B19 TiPd, (100) surface, 11.3 Å thick by EAM (force field) -> surface energy γ 1.39 J/m^2
Fe4Pt2Pd3 (space group C2/m), (100) surface, 16.0 Å thick by EAM (force field) -> surface energy γ 2.31 J/m^2
BeP2 (space group P21/c), (001) surface, 6.9 Å film by rSCAN (remark: doubtful: it includes the strain energy of another functional's geometry) -> surface energy γ 1.15 J/m^2
wurtsalt ZnZrN2 (space group P3m1), (11-20) surface, 8.2 Å thick by r²SCAN -> surface energy γ 1.62 J/m^2
Mg2Zn3STe4 (space group R3m), (11-20) surface, 4.3 Å thick by PET-OMat-S+D3(BJ) (machine-learned potential) -> surface energy γ 0.41 J/m^2
Sc3PtGa2Al3 (space group P-62m), (10-10) surface, 5.8 Å film by PBEsol -> surface energy γ 1.82 J/m^2
MgZn3S3Se (space group P3m1), (11-20) surface, 9.7 Å thick by MS1 (remark: doubtful: it includes the strain energy of another functional's geometry) -> surface energy γ 0.43 J/m^2
Sc2CoAl4Ge2 (space group I4/mmm), (100) surface, 8.0 Å film by HISS (remark: doubtful: it includes the strain energy of another functional's geometry) -> surface energy γ 1.62 J/m^2
Mg2Cd2Se3Te (space group R3m), (11-20) surface, 8.7 Å thick by r²SCAN -> surface energy γ 0.38 J/m^2
InGaAsSb (space group P4mm), (110) surface, 8.1 Å thick by HSE06 (remark: doubtful: it includes the strain energy of another functional's geometry) -> surface energy γ 0.22 J/m^2
CrB-type NbB, (100) surface, 6.6 Å thick by HSE06 (remark: doubtful: it includes the strain energy of another functional's geometry) -> surface energy γ 4.25 J/m^2
HfZrCN (space group P3m1), (11-20) surface, 4.8 Å thick by PBEsol -> surface energy γ 3.12 J/m^2